First-principles data

Calculations on trigonal Nd$_6$O$_7$Se$_2$ (No. 164) with HSE06 (remark: 4f levels left out) yield a calculated least direct gap of 3.50 eV.